DFT results

At the r2SCAN level, the Cl_i defect in orthorhombic MnNi5 intermetallic (Cmmm, no. 65) shows a volume that one added Cl atom takes up of 21.8 Å³ and a change of the cell's net moment with one Cl atom added of 0.39 μB. At the r2SCAN level, the Cl_i defect in rhombohedral hafnium molybdenum carbide (Hf3MoC4) (R-3m, no. 166) (remark: with one C atom pushed out of its site) shows a volume that one added Cl atom takes up of 26.6 Å³. According to r2SCAN, interstitial Cl in SnGe7 (P-43m) has a volume that one added Cl atom takes up of 33.4 Å³ and a change of the cell's net moment with one Cl atom added of 0.00 μB. According to r2SCAN, the Cl_i defect in tetragonal Ni3Cu intermetallic (I4/mmm, no. 139) has a volume that one added Cl atom takes up of 21.9 Å³ and a change of the cell's net moment with one Cl atom added of -0.22 μB. At the r2SCAN level, the Cl_i defect in triclinic calcium gadolinium oxide (CaGd4O7) (P-1, no. 2) shows a volume that one added Cl atom takes up of 15.8 Å³ and a change of the cell's net moment with one Cl atom added of -1 μB. According to r2SCAN, interstitial Cl in TaMoC (C2/m) has a volume that one added Cl atom takes up of 14.3 Å³ and a change of the cell's net moment with one Cl atom added of 0.00 μB. At the r2SCAN level, the Cl_i defect in triclinic Mg2Cd3In6 intermetallic (P-1, no. 2) shows a volume that one added Cl atom takes up of 56.3 Å³ and a change of the cell's net moment with one Cl atom added of 0.00 μB. At the r2SCAN level, interstitial Cl in Sc3RhO (Cmcm) (remark: with one O atom pushed out of its site) shows a volume that one added Cl atom takes up of 28.2 Å³. According to r2SCAN, interstitial Cl in Zr8C4O3 (C2/m) (remark: with one O atom pushed out of its site) has a volume that one added Cl atom takes up of 12.5 Å³.